Simulation summary

We ran vdW-DF2 on Cr3Si (space group Pm-3n) and found that its unit-cell parameter a is 4.584 angstrom. When it is measured, a = 4.555 Å (A15). When sulvanite Cu3NbS4 (space group P-43m) is calculated with vdW-DF2, the formation energy per atom is -0.69 eV atom⁻¹.